First-principles data

tetragonal NaLaPb2O6 (sodium lanthanum lead oxide) (space group P4/mmm) by SevenNet-l3i5 (machine-learned potential) -> E_f -1.54 eV/atom
rhombohedral Mn2Ni3AlS8 (manganese nickel aluminum sulfide) (space group R-3m) by r²SCAN -> E_f -0.76 eV/atom
trigonal Pd3Ta2S8 (palladium tantalum sulfide) (space group P-3m1) by PET-OMat-S+D3(BJ) (machine-learned potential) -> average volume per atom 23.0 Å³/atom
hexagonal VTe2 (vanadium telluride) (space group P63mc), ε_biax = +1.5% in the (0001) plane by rev-vdW-DF2 -> calculated electronic band gap 0.00 eV
triclinic Nb2Ta2GeP7 (space group P1) by PET-OMat-S (machine-learned potential) (remark: without LO-TO splitting) -> highest-frequency Γ mode without LO–TO splitting 377 cm-1
rhombohedral CoAg4Al3 intermetallic (space group R3m), ferromagnetic by N12 -> net spin moment 0.06 μB per atom
monoclinic Sn3Hf3S2Se10 (space group Cm) by r2SCAN+D3(BJ) -> average Sn-site bond length (6 nearest neighbors) 2.690 Å
orthorhombic NbRh intermetallic (space group Pmma) by PET-OMAD-S (machine-learned potential) -> bulk modulus K 215 GPa
trigonal Ga7InTe2Se6 (space group P3m1), ε_biax = +2.4% in the (0001) plane by rev-vdW-DF2 -> average volume per atom 27.9 Å³/atom
cubic MnFe11Ir4 intermetallic (space group Pm-3m) by GGA-PBEsol -> net spin moment 2.11 μB per atom
rhombohedral Cd6Au intermetallic (space group R-3) by GGA-PBEsol -> average volume per atom 20.2 Å³/atom
monoclinic GeMoSe3Te (space group Pm), constrained to the SnMoSe3Te lattice by rev-vdW-DF2 -> calculated electronic band gap 0.00 eV
SrAuO2 (space group C2/m), -1% uniaxial strain along [010] by WC -> conduction-band effective mass 0.45 m_e
tetragonal LiCd2GaS4 (lithium cadmium gallium sulfide) (space group I-4) by MACE-MPA-0 (machine-learned potential) -> average volume per atom 23.1 Å³/atom
monoclinic ZrHfSeS5 (space group Pm) by optPBE-vdW (remark: doubtful) -> conduction-band effective mass 0.42 m_e
tetragonal Au6Ba2SiGe (space group P4mm) by GGA-PBEsol -> average volume per atom 22.4 Å³/atom
LiCl (space group P63mc) by rev-vdW-DF2 -> calculated electronic band gap 5.79 eV [measured: LiCl (NaCl structure, Fm-3m): band gap = 9.5 eV (approximate value)]
HfSiSe (space group P4/nmm), +2% biaxial strain in the (100) plane, other dimensions held by GGA-PBEsol (remark: without LO-TO splitting) -> highest-frequency Γ mode without LO–TO splitting 318 cm-1
tetragonal CsLiHgTe2 (cesium lithium mercury telluride) (space group I-4m2) by HSE -> average volume per atom 34.4 Å³/atom
Pd3Au (space group Cmmm) by r²SCAN -> DOS within ~0.2 eV of EF 1.418 states/eV per atom, mean carrier speed at the Fermi energy 2.760 10⁵ m/s
rhombohedral Al4ZnAs4Te (space group R3m) by SG4 -> hole effective mass mh* harmonically averaged over directions 0.281 m_e
GaAl4N2P3 (space group R3m) by PET-OMat-S (machine-learned potential) -> average volume per atom 16.7 Å³/atom
hexagonal CaLaYCu6 intermetallic (space group P6/mmm) by PET-OMat-S (machine-learned potential) -> elastic modulus C44 21.94 GPa, Poisson's ratio νH in the Hill approximation 0.364, longitudinal sound speed in the polycrystalline material 3.827 km/s, polycrystalline shear wave velocity 1.767 km/s, ΘD (elastic) 220.0 K
LiH2I (space group P21/m) by rev-vdW-DF2 -> bulk modulus K 8 GPa
rhombohedral LuBiO2 (lutetium bismuth oxide) (space group R-3m) by SevenNet-l3i5 (machine-learned potential) -> lowest zone-center optical phonon frequency (negative if imaginary) 42.03 cm-1
tetragonal LiGaS2 (lithium gallium sulfide) (space group I-42d) by r²SCAN -> hole effective mass mh* harmonically averaged over directions 0.628 m_e, Hill-averaged shear modulus GH 23.56 GPa, Hill Young's modulus EH 60.82 GPa, elastic modulus C11 69.07 GPa, elastic modulus C12 30.19 GPa
orthorhombic YNiCu intermetallic (space group Pmma) by HSE (remark: doubtful: it includes the strain energy of another functional's geometry) -> E_f -0.30 eV/atom
tetragonal Sc2Pd2Pb intermetallic (space group P4/mbm), ε_biax = +1.5% in the (110) plane by r²SCAN (remark: doubtful) -> strain energy Es 3.952 meV atom⁻¹
triclinic C12H24N2S2 (space group P-1) by HSE06+D3(BJ) -> average volume per atom 8.9 Å³/atom
W2VSnS8 (space group Imm2) by r2SCAN+D3(BJ) -> E_f -0.75 eV/atom
rhombohedral HgCsN3O6 (space group R3), ε_biax = -4.5% in the (0001) plane by GGA-PBEsol -> strain energy Es 9.078 meV atom⁻¹, mean biaxial stress (tension positive) -2.075 GPa
SrVSbO6 (space group P-1), P-1 order with 67% unlike pairs by r²SCAN -> median optical transition energy E_med 6.511 eV, E − E(Cm ordering) -2.701 meV atom⁻¹